First-principles data

Pm-3n Nb3Pt(110) on F-43m ZnS(110) was studied in r2SCAN+rVV10 with HSE06 band edges (remark: this method failed a lab check: a barrier's change between two metals on one substrate), where its n-type SBH equals 1.39 eV and its p-type SBH equals 2.01 eV.